Computed values

HSE06 run on Cs2CdGeTe4 (space group I-42m, #121) finished: calculated Eg = 1.54 eV
HSE06 run on RbLi(NO3)2 (space group P1, #1) finished: calculated Eg = 5.11 eV
GW (G0W0 from HSE06) run on AgAuF6 (space group Ia-3, #206), start: HSE06 finished: calculated Eg = 2.03 eV
r²SCAN run on LuFeSi (space group Pnma, #62), no spin finished: calculated Eg = 0.00 eV
r²SCAN run on Cr4SiS8 (space group F-43m, #216) finished: calculated Eg = 1.05 eV
HSE06 run on Cs5Zr2Br2F11 (space group C2/m, #12) finished: calculated Eg = 5.29 eV
HSE06 run on BaLuCuTe2S (space group Cmcm, #63) finished: calculated Eg = 1.31 eV
DD-r²SCANH run on Na7O2Cl3 (space group I4/mmm, #139) finished: calculated Eg = 5.73 eV
HSE06 run on Y3Mg2N4Cl (space group P3m1, #156) finished: calculated Eg = 1.99 eV
DD-r²SCANH with spin-orbit coupling run on Sr2IrH5 (space group P4/nmm) finished: calculated Eg = 1.65 eV
r²SCAN+U run on CdMn3O4 (space group R-3m, #166) finished: calculated Eg = 0.84 eV
r²SCAN run on EuBe3Al2O7 (space group Cm, #8) finished: calculated Eg = 1.52 eV
r²SCAN run on thallium(I) perrhenate (TlReO4) (space group I41/amd, #141) finished: calculated Eg = 3.64 eV
PBE run on MnFeIrPt (space group P4mm, #99) finished: calculated Eg = 0.00 eV
HSE06 run on Ba(XeF2)5(AsF6)2 (space group Fmmm) finished: calculated Eg = 4.94 eV
r²SCANh run on KMnO2 (space group C2/m) finished: calculated Eg = 3.43 eV
HSE06 run on BiHgOSF (space group P4/nmm, #129) finished: calculated Eg = 0.00 eV
HSEsol run on AgBS2 (space group P-4m2) finished: calculated Eg = 2.04 eV
r²SCAN+U+rVV10 run on Mn2(OH)F3 (space group Pm, #6) finished: calculated Eg = 2.92 eV
HSE06 run on NaAcS2 (space group R-3m, #166) finished: calculated Eg = 3.69 eV
HSE06 run on Pb2CdWO6 (space group Cm, #8) finished: calculated Eg = 3.64 eV
GW (G0W0 from r²SCAN) run on aluminum metaphosphate (AlP3O9) (space group C2/c, #15), start: r²SCAN finished: calculated Eg = 9.68 eV
r²SCAN+rVV10 run on half-Heusler LiMgSb (space group F-43m, #216) finished: calculated Eg = 1.47 eV
an optimally tuned hybrid with spin-orbit coupling run on rubidium lithium molybdate (RbLiMoO4) (space group P63, #173) finished: calculated Eg = 7.69 eV